* WAlO4 (Cmmm), Re(W) defect, on 1 of 4 sublattice sites: N12 (remark: doubtful: it includes the strain energy of another functional's geometry) substitution energy 1.43 eV
* MgZrGa2 (P4/mmm), Si(Ga) defect, on 1 of 16 sublattice sites: hybrid DFT (HSE06) substitution energy 0.52 eV